bare W(110) surface versus an amorphous Si₃N₄ surface with 4.3 NH₂ per nm² and 4.3 NH per nm², initial uptake of SiH2I2 after the inhibitor (dimethylamino)trimethylsilane (100 Pa; a full layer wherever it stays), precursor at 10 Pa by transition-state theory on optB88-vdW//r2SCAN+rVV10 (no better than guessing on published processes) (remark: r2SCAN+rVV10 missed its lab check on sticking probabilities; first steps on ideal surfaces, not a film's selectivity; one patch of a glass that a learned potential made; the limits are for a further step that takes 1 s or no time; the slab has a lower form; this approach missed its lab check on selectivity; uptake on W(110) is rough) -> lower limit of log10 of the uptake-rate ratio W(110)/Si₃N₄ at 250 °C -7.2, lower limit of log10 of the uptake-rate ratio W(110)/Si₃N₄ at 400 °C -5.4, upper estimate of log10 of the uptake rate on W(110) relative to Si₃N₄ at 250 °C -6.1, upper estimate of log10 of the uptake rate on W(110) relative to Si₃N₄ at 400 °C -4.4